Task: estimate the GGA-PBEsol result for the (1 0 0) face of avogadrite (potassium fluoroborate) (13.0 Å slab).
Answer: E_surf 0.20 J m⁻²